First-principles data

1. BiAsSe3 (space group P21/m): r2SCAN+rVV10 cell volume per atom 30.8 Å³/atom
2. La<sub>2</sub>NiPd<sub>3</sub>Al<sub>2</sub> (space group P3m1): r2SCAN DOS at the Fermi level 0.54 per eV per atom
3. Na6Po2O (space group P-3m1): r2SCAN mean Bader charge on sodium atoms 0.82 e, mean Bader charge on polonium atoms -1.64 e, mean Bader charge on oxygen atoms -1.65 e
4. ScMnGa (space group P63/mmc): r2SCAN principal component of the electric field gradient at the scandium site -2.30 ×10²¹ V/m², (V<sub>xx</sub> − V<sub>yy</sub>)/V<sub>zz</sub> at the Sc site 0.01, Sc NQCC (absolute value) 12.3 MHz, highest-frequency Sc NQR line 2.63 MHz, principal component of the electric field gradient at the manganese site 6.19 ×10²¹ V/m², (V<sub>xx</sub> − V<sub>yy</sub>)/V<sub>zz</sub> at the Mn site 0.15
5. Pd<sub>2</sub>PtZn<sub>4</sub> (space group Cmmm): r2SCAN average volume of palladium atoms by Bader partitioning 17.4 Å^3, average volume of platinum atoms by Bader partitioning 20.7 Å^3, average volume of zinc atoms by Bader partitioning 12.9 Å^3
6. GaOF (space group P2<sub>1</sub>/c): r2SCAN electron density-of-states effective mass 0.35 mₑ, N<sub>C</sub> (300 K) 5.3e+18 cm^-3, gap to the next-higher conduction band 3.66 eV, hole effective mass 6.1 mₑ, valence-band density-of-states effective mass 11 mₑ, effective density of states for holes at T = 300 K 8.9e+20 cm^-3
7. NpAu2Si2 (space group I4/mmm): r2SCAN DOS at the Fermi level 0.26 per eV per atom
8. BaCu<sub>2</sub>Al (space group P6<sub>3</sub>/mmc): r2SCAN Cu NQCC (absolute value) 32.2 MHz, highest-frequency Cu NQR line 16.1 MHz, principal component of the electric field gradient at the aluminum site 3.33 ×10²¹ V/m², (V<sub>xx</sub> − V<sub>yy</sub>)/V<sub>zz</sub> at the Al site 0.00, Al NQCC (absolute value) 11.8 MHz, highest-frequency Al NQR line 3.54 MHz